First-principles data

- ordered Zn₀.₅Cd₀.₅Se [Pmn2₁]: revTPSS (remark: doubtful: it includes the strain energy of another functional's geometry) enthalpy of mixing ΔH_mix from the P42/mnm end members ZnSe and CdSe 19.40 meV per atom
- ordered Zn₀.₂₅Cd₀.₇₅Se [Amm2]: PET-MAD-S 1.6 (machine-learned potential) enthalpy of mixing ΔH_mix from the P42/mnm end members ZnSe and CdSe 12.76 meV per atom
- Zn3CdSe4 [Amm2]: WC (remark: doubtful: it includes the strain energy of another functional's geometry) enthalpy of mixing ΔH_mix from the P42/mnm end members ZnSe and CdSe 13.56 meV per atom